According to DFT-PBEsol, Au2CoSn [F-43m] has an average DOS within approximately ±0.2 eV of the Fermi level of 0.833 states/eV per atom, a ⟨v_F⟩ of 3.632 10⁵ m/s, a spin polarization near the Fermi level of -48.66 % and a largest atomic spin magnetic moment of 1.279 μB.

According to DFT-r2SCAN, BaMg5Au2 [Immm, orthorhombic] has an average DOS within approximately ±0.2 eV of the Fermi level of 0.543 states/eV per atom.

At the DFT-PBEsol level, TaPd6Zn [P4/mmm] (at 9 GPa) (remark: doubtful) shows an average DOS within approximately ±0.2 eV of the Fermi level of 0.413 states/eV per atom.

At the r²SCAN+rVV10 level, ZrSeTe [P3m1, trigonal] shows an average DOS within approximately ±0.2 eV of the Fermi level of 0.188 states/eV per atom.

At the DFT-r2SCAN level, TiIrRhAl [I-4m2, tetragonal] (using the TiIrRhGa cell parameters) shows an average DOS within approximately ±0.2 eV of the Fermi level of 0.243 states/eV per atom and a ⟨v_F⟩ of 6.976 10⁵ m/s.

According to BEEF-vdW, PbHgS2 [P4/mmm] (on the lattice of PbCdS2) has an average DOS within approximately ±0.2 eV of the Fermi level of 0.237 states/eV per atom and a ⟨v_F⟩ of 6.258 10⁵ m/s.

At the DFT-PBEsol level, Ag2CuAu3 [P3m1] (on the lattice of Ag2CuIn3) shows an average DOS within approximately ±0.2 eV of the Fermi level of 0.308 states/eV per atom.

At the r²SCAN+rVV10 level, Mo2TiSe3Te3 [P3m1, trigonal] shows an average DOS within approximately ±0.2 eV of the Fermi level of 0.486 states/eV per atom.

According to DFT (LDA), ZnGeSi2N4 [I-4, tetragonal] has an average DOS within approximately ±0.2 eV of the Fermi level of 0.099 states/eV per atom.

According to DFT-PBEsol, SrCoGaO6 [P312, trigonal] (remark: doubtful: the run may have ended in a false, metastable or unconverged electronic or spin state) has an average DOS within approximately ±0.2 eV of the Fermi level of 1.334 states/eV per atom, a spin polarization near the Fermi level of -21.61 % and a largest atomic spin magnetic moment of 0.419 μB.

According to DFT-r2SCAN, YSc4Ni5 [P4/mmm] (remark: doubtful) has an average DOS within approximately ±0.2 eV of the Fermi level of 0.577 states/eV per atom.

At the DFT-r2SCAN level, Sr2RuCoO6 [C2/m] shows an average DOS within approximately ±0.2 eV of the Fermi level of 1.059 states/eV per atom.

At the DFT-HSE06 level, Sn4C2TeSe [P-6m2] (at 9 GPa) (remark: doubtful) shows an average DOS within approximately ±0.2 eV of the Fermi level of 0.273 states/eV per atom.

According to MS2, InAl2C [R-3m, rhombohedral] has an average DOS within approximately ±0.2 eV of the Fermi level of 0.122 states/eV per atom.

According to LDA+SOC, Mn2FePtNi2 [P3m1] has an average DOS within approximately ±0.2 eV of the Fermi level of 1.276 states/eV per atom, a largest atomic spin magnetic moment of 3.258 μB and a maximum absolute site-resolved orbital moment m_orb of 0.068 μB.

At the DFT-r2SCAN level, TaIr7 [Fm-3m, cubic] shows an average DOS within approximately ±0.2 eV of the Fermi level of 0.768 states/eV per atom.

At the DFT-HSE06 level, Ti3Si [Cmcm, orthorhombic] shows an average DOS within approximately ±0.2 eV of the Fermi level of 0.424 states/eV per atom.

At the LDA (VWN) level, Ti2VSi3 [Amm2] (+0.5% biaxial strain in the (010) plane) shows an average DOS within approximately ±0.2 eV of the Fermi level of 0.665 states/eV per atom.

According to r²SCAN+rVV10, Zr2RuPt3Si4 [P-4m2, tetragonal] has an average DOS within approximately ±0.2 eV of the Fermi level of 0.325 states/eV per atom.

At the DFT (LDA) level, Ti5Pt [Cmmm, orthorhombic] (+2% [010] uniaxial strain) shows an average DOS within approximately ±0.2 eV of the Fermi level of 1.266 states/eV per atom.

At the PBEsol+SOC level, Sr2Pt4Si3 [I-4m2, tetragonal] shows an average DOS within approximately ±0.2 eV of the Fermi level of 0.591 states/eV per atom.

At the optB88-vdW level, FeIrPdGa [F-43m, cubic] shows an average DOS within approximately ±0.2 eV of the Fermi level of 0.917 states/eV per atom, a ⟨v_F⟩ of 2.399 10⁵ m/s, a spin polarization near the Fermi level of -65.81 % and a largest atomic spin magnetic moment of 2.945 μB.

According to vdW-DF2, MgAuP [P63/mmc, hexagonal] has an average DOS within approximately ±0.2 eV of the Fermi level of 0.259 states/eV per atom.

At the DFT-r2SCAN level, NbNi3Te4 [P-43m] shows an average DOS within approximately ±0.2 eV of the Fermi level of 1.138 states/eV per atom.